DFT results

PBEsol run on cubic Cu in Fm3̄m, adsorbed atomic Br on the (111) surface, unreconstructed, with the B step (close-packed, with a triangular microfacet), on the vicinal (332) surface with terraces 11.7 Å wide, one Br per 7.6 Å of step, with Br in the terrace's middle, in an fcc hollow, bonded to 3 Cu of the terrace (remark: converged only to about 0.04 eV) finished: work function minus that of the bare surface = -0.04 eV